DFT results

crystal  case  theory  remark  Sn 3d XPS chemical shift vs. Sn on the Ga site (q = +1) [eV]
ZB AsGa  B–Sn complex ($\mathrm{B_{Ga}}$–$\mathrm{Sn_{Ga}}$), charge +1, atom: Sn with 4 As at 2.59 to 2.63 Å, part of the defect  PBEsol ΔSCF on r2SCAN geometries  such values missed their lab check, which had only other elements; one k-point can split like atoms by about 0.3 eV  -0.01